First-principles data

* Sr16ZrGe15O48 (space group #225), temperature: 300, carriers: electrons, doping: 19: r2SCAN effective polar optical phonon energy ħω_po 70 meV, longitudinal modulus M passed to AMSET 366 GPa